Calculated properties

a-InGaO (In:Ga = 1:2), O atom (neighbours Ga at 1.83 Å (which has 5 O), Ga at 1.86 Å (4 O), In at 2.37 Å (3 O); 3.74 Å from the defect) at an O vacancy holding one H (charge -1; as H on metal; the missing O was bonded to 1 In and 3 Ga; nearest metals In at 2.0 Å, Ga at 2.1 Å, Ga at 2.2 Å, Ga at 2.4 Å and Ga at 3.2 Å) / r2SCAN (remark: such values missed their lab check; a learned potential made the glass; metals trap two of the electrons, and in HSE06 such forms are almost never as stable as charge +1) / quadrupole coupling C_Q of ¹⁷O: 4.02 MHz / field-gradient asymmetry η: 0.48
Y-substituted Al site in an a-Al2O3 stack with Mo(110) electrodes on both sides and 6.2 more O per square nanometre, 2.4 Å from the electrode's outermost atomic layer at interface 1, bonded to 5 O, 8.9×10¹³ cm⁻² / PBEsol (remark: one site in one model; not checked against measurements) / formation energy at the electrode's Fermi level (against hcp Y and fcc Al): -0.85 eV
clean GaAs(110) surface, reaction Al(CH3)3(g) → Al(CH3)2* + CH3* (dissociative adsorption; Al(CH3)2 goes to the As atom and CH3 to the Ga atom) at two bonded surface atoms (bare Ga and bare As), lateral cell area of 1.35 nm² / transition-state theory on rev-vdW-DF2//r²SCAN+rVV10 (remark: r2SCAN+rVV10 missed its lab check on barriers) / log10 of the rate of crossing the barrier in s⁻¹ (from the gas at 1 Torr, per free site, 400 °C): 4.1 / log10 of the rate of crossing the barrier in s⁻¹ (from the gas at 1 Torr, per free site, 550 °C): 3.3 / log10 of the rate of crossing the barrier in s⁻¹ (from the gas at 1 Torr, per free site, 700 °C): 2.8 / log10 of the rate constant of crossing the barrier in s⁻¹ (from the adsorbed state, 400 °C): 10.9 / log10 of the rate constant of crossing the barrier in s⁻¹ (from the adsorbed state, 550 °C): 11.2 / log10 of the rate constant of crossing the barrier in s⁻¹ (from the adsorbed state, 700 °C): 11.4
SiO2/GaN(1-100) interface with a nearby nitrogen vacancy, depth 4.4 Å in GaN from interface 2, 4 Ga nearest neighbours / TASK (remark: one site in one model; the same calculation in HSE06 missed its lab check) / effective correlation energy U (charge +2): -0.12 eV / effective correlation energy U (charge +1): 2.75 eV / effective correlation energy U (charge 0): 0.14 eV